c-BN, (Mg_B + V_N) complex, charge +2 by r2SCAN (remark: such values missed their lab check, which had only other elements) → B 1s core-electron binding energy shift ΔCEBE referenced to defect-free bulk (initial-state model, mean of 3 atoms at a distance of 2.2 Å from the defect centre) 2.13 eV